DFT results

Y2ZrN3 [P-3m1, No. 164] was studied in PET-OMat-S (machine-learned potential), where its energy of formation equals -1.82 eV per atom.
Within r²SCAN, Ti on the Hf site (Ti(Hf)) (6-fold site) in Hf3Co4Ge4 [C2/m, No. 12] (1 in 9) is found to have a density of states within about 0.4 eV of the Fermi level of 0.644 states/eV per atom.
A neutral Al vacancy in Sc2Ga2Al [P4/mbm] (30-atom cell) was studied in LDA, where its density of states within about 0.4 eV of the Fermi level equals 0.549 states/eV per atom.
Within LDA, SrCaAg(100) surface [I4mm, No. 107] (3.8 Å film) (remark: doubtful: the cells may differ in a second way, such as a distortion that only some of them made, so their differences needn't come from the stated change) is found to have a work function of 2.34 eV.
Within r²SCAN, Ir substituting for Co in FeCoAs [P31m] (1 in 9) is found to have a lattice constant a of 6.065 Å, a lattice constant c of 3.598 Å, a mean distance from the doped site to its 12 nearest neighbours of 2.664 Å and a change in volume per atom of 1.952 %.
Within r²SCAN, a zirconium-on-americium substitution in RbAmCO5 [P63/mmc] (16.7% Zr) (remark: doubtful) is found to have a density of states within about 0.4 eV of the Fermi level of 0.203 states/eV per atom and a spin polarisation near the Fermi level of 97.65 %.
Within HSE12, a two-dimensional structure of HfTe2 [R-3m, No. 166] (2 layers) is found to have an ionization potential of 4.95 eV.
A film with its surfaces parallel to the (100) planes of Mg3Hf2TiN6 (about 13 Å thick (on the ordered crystal's own axes), with Ca for the outermost Mg) was studied in HISS, where its ionization potential equals 3.52 eV.
The (110) surface of CoB [I41/amd] (4.1 Å film) was studied in HSE, where its density of states within about 0.2 eV of the Fermi level equals 0.185 states/eV per atom.
Ti on the Sc site (Ti(Sc)) in Mg2ScTaO6 [R3, No. 146] (1 in 4) was studied in PBEsol+SOC (remark: doubtful), where its computed widest gap near the Fermi level equals 3.635 eV and its computed gap between filled and empty levels equals 0.000 eV.
NaLi2Sb(110) surface [Fm-3m, No. 225] (7.2 Å film) was studied in HISS+SOC (remark: doubtful: it includes the strain energy of another functional's geometry), where its surface energy equals 0.56 J/m².
P on the Zn site (P(Zn)) (site 1 of 2) in Zn3V2O8 [Cmce, No. 64] (1 in 6) was studied in GGA-PBEsol, where its net spin moment of the cell equals 3 μB and its largest spin moment on one atom equals 0.938 μB.
Within PBEsol+SOC, Mn on the Al site (Mn(Al)) (site 1 of 2) in D022 VAl3 [I4/mmm, No. 139] (3.7% Mn) is found to have a density of states within about 0.4 eV of the Fermi level of 0.399 states/eV per atom, a net spin moment of the cell of 4.171 μB, a largest spin moment on one atom of 3.080 μB and a largest orbital moment on one atom, in size of 0.023 μB.
Within HSE, Sn on the Al site (Sn(Al)) (12-fold site) in Ti6Ni7Al16 [Fm-3m, No. 225] (1 in 16) is found to have a substitution energy of 1.23 eV.
Within rev-vdW-DF2, ordered Zr0.5Ti0.5Te0.5SeS0.5 [P2/m, No. 10] is found to have an energy of formation of -1.21 eV per atom.
Ni substituting for Zn in Sr3Pt7Zn2 [C2/m] (1 in 6) was studied in r2SCAN+rVV10, where its substitution energy equals 1.02 eV.
Sn on the Bi site (Sn(Bi)) in Ba2Bi [I4/mmm, No. 139] (25% Sn) was studied in GGA-PBEsol, where its density of states within about 0.4 eV of the Fermi level equals 0.569 states/eV per atom.
Neutral antisite Zn on the Ag sublattice (Zn(Ag)) in BaAgZn2 [R-3m, No. 166] (32-atom cell) was studied in r2SCAN+SOC, where its density of states within about 0.4 eV of the Fermi level equals 0.623 states/eV per atom.
Pd8AuZn2(001) surface [C2/m, No. 12] (11.8 Å film) was studied in HSE12 (remark: doubtful: it includes the strain energy of another functional's geometry), where its surface energy equals 1.54 J/m².
Within PET-OMAD-S (machine-learned potential), Zr2RhAu6 [C2/m] is found to have a volume of 17.2 Å³ per atom.
Within r²SCAN, Pb2CdSeTe2 [C2/m] (remark: doubtful) is found to have a mean electron mass of 0.20 electron masses.
Lu on the Sc site (Lu(Sc)) in ScAlO3 perovskite (1 in 8) was studied in r²SCAN, where its substitution energy equals -0.03 eV.
A neutral native Na interstitial (Na(i)) in K2NaInAs2 [C2/c, No. 15] (24-atom cell, from the pure elements) was studied in LDA (remark: doubtful: it includes the strain energy of another functional's geometry), where its defect formation energy equals 0.72 eV.
TiAsS4 [P2/m, No. 10] was studied in LDA, where its density of states within about 0.2 eV of the Fermi level equals 0.448 states/eV per atom.